HSE gives a (11-20) slab of Pb4CdS3Se2 in #160 (8.3 Å thick film) a theoretical bandgap energy of 2.2 eV.